Simulation summary

| formula | symmetry | case | functional | remark | calculated direct band gap [eV] |
|---|---|---|---|---|---|
| ZrSHBr | R3m, #160 | free-standing 2D crystal, 4-layer | HSE06+D3(BJ) | doubtful: the run may have ended in a false, metastable or unconverged electronic or spin state | 0.540 |